Calculated properties

Task: estimate the rev-vdW-DF2 result for CH₃O adsorbed on Ru(0001) precovered with 1.9 chd per nm² (1.59 nm² cell, chd: 1,3-cyclohexadiene).
Answer: shortest O–Ru bond length between adsorbate and surface 2.14 angstrom, carbon–hydrogen bond length in the adsorbate 1.10 angstrom and carbon–oxygen bond length in the adsorbate 1.43 angstrom